Calculated properties

ScNbMnFe [F-43m]
functional: DFT-PBEsol
ΔEf: -0.1 eV atom⁻¹

Fe7Pt [Pmmm]
functional: DFT-r2SCAN
ΔEf: -0.1 eV atom⁻¹

Cs2Na2HfTe4 [C222]
functional: DFT-HSE06
ΔEf: -1.1 eV atom⁻¹

Pd2Pt2Al [I4/mmm]
functional: DFT-PBEsol
ΔEf: -0.4 eV atom⁻¹

Ca3Au2AgTl3 [P-62m]
functional: PET-OMAD-S (machine-learned potential)
ΔEf: -0.5 eV atom⁻¹

HfInTe2 [R-3m]
functional: PET-OMat-S (machine-learned potential)
ΔEf: -0.5 eV atom⁻¹

Co2AgAl [P4/mmm]
functional: DFT-PBEsol
ΔEf: 0.0 eV atom⁻¹

Mo3SSe5 [Cm]
functional: rev-vdW-DF2
ΔEf: -0.7 eV atom⁻¹

Hf3Pt5 [Pbam]
functional: r2SCAN+rVV10
remark: doubtful: it includes the strain energy of another functional's geometry
ΔEf: -1.1 eV atom⁻¹

CaSc2Pt3 [P4/mmm]
functional: vdW-DF2
remark: doubtful: it includes the strain energy of another functional's geometry
ΔEf: -1.3 eV atom⁻¹

PbSn4S5 [I4]
functional: DFT-PBEsol
ΔEf: -0.5 eV atom⁻¹

Al8Sn [I4/mmm]
functional: PBEsol+D3(BJ)
ΔEf: 0.0 eV atom⁻¹